Simulation summary

## TiZrSrBaO6 (I-4)
SevenNet-0 (machine-learned potential) results
remark: doubtful: the cell and its end members may not have kept one structure
energy of mixing from BaSrZr2O6 and BaSrTi2O6 in the I-42m structure: 5.023 meV/atom